Simulation summary

wurtzite cadmium selenide by DFT-r2SCAN (remark: signs depend on the cell's orientation) -> second-harmonic coefficient (d33) 31.5 pm/V, second-harmonic coefficient (d31) -14.4 pm/V
Sc₃TaO₇ in C222₁ by DFT-r2SCAN (remark: signs depend on the cell's orientation) -> second-harmonic coefficient (d14) 0.19 pm/V
AgBSe₂ in I4̄2d by DFT-r2SCAN (remark: signs depend on the cell's orientation) -> second-harmonic coefficient (d14) 25.3 pm/V
SrCaAs2 in P-62m by DFT-r2SCAN (remark: signs depend on the cell's orientation) -> second-harmonic coefficient (d11) 3.88 pm/V